Q: What does r2SCAN+rVV10 give for CuPt-ordered Ga2AsP?
A: The ρ is 4.79 g/cc, the E_hull (compound itself excluded from the hull) is 10 meV per atom and the atomization energy per atom is 3.64 eV/atom.

Task: estimate the r2SCAN+U result for Mn3Sn(PO4)4 (Pm).
Answer: ρ 3.84 g/cc and E_hull (compound itself excluded from the hull) 30 meV per atom

Task: estimate the DFT-r2SCAN result for Cu2PS4 (I-4).
Answer: ρ 3.67 g/cc, E_hull (compound itself excluded from the hull) 16 meV per atom, atomization energy per atom 3.59 eV/atom and density of states at the Fermi level 0.63 per eV per atom

Task: estimate the DFT-r2SCAN result for BaLa2ZnO5 (I4/mcm).
Answer: ρ 6.74 g/cc, E_hull (compound itself excluded from the hull) -18 meV per atom and atomization energy per atom 5.90 eV/atom